| compound | space group | functional | remark | ΔH_mix relative to CuSiO₃ (Pmma) and CuSiS₃ (Pmma) [meV atom⁻¹] |
|---|---|---|---|---|
| Cu₂Si₂S₃O₃ | Pmm2, orthorhombic | LDA | doubtful: it includes the strain energy of another functional's geometry | 91.55 |